DFT results

| compound | symmetry | system | method | calculated largest eigenvalue gap in the neighborhood of the Fermi level [eV] | calculated ε(lowest unoccupied) − ε(highest occupied) [eV] | observed |
|---|---|---|---|---|---|---|
| β′-MoO3 | - | - | TASK | 2.268 | 2.268 | MoO3 (Pnma): band gap = 2.9 eV (crystalline) |
| Zn4SSeTe2 | Pmm2 | neutral Se on the S site (Se_S), 32-site supercell | HISS | 2.256 | 2.256 | - |
| In2Al5As5Sb2 | Cm | neutral In on the Al site (In_Al) (site 2 of 5), 42-site supercell | r²SCAN | 0.690 | 0.690 | - |
| InGa5Te4S2 | Cm | substitutional I impurity at the Te site (I_Te) (site 3 of 4), x_I = 12.5% | HSE06+D3(BJ) | 0.923 | 0.000 | - |